| formula | space group | theory | computed band gap [eV] |
|---|---|---|---|
| Zn2PtAg | P4/mmm, #123 | HISS+SOC | 0.00 |